DFT results

At the LAK on r2SCAN geometries level, an O atom (bonded to 2 In and 2 Zn at 1.98 to 2.21 Å) in amorphous indium gallium zinc oxide with an atomic ratio of In:Ga:Zn = 2:1:3 (defect-free quenched configuration #6) (remark: such values missed their lab check; a learned potential made the glass) shows a quadrupole coupling C_Q of ¹⁷O of 1.16 MHz.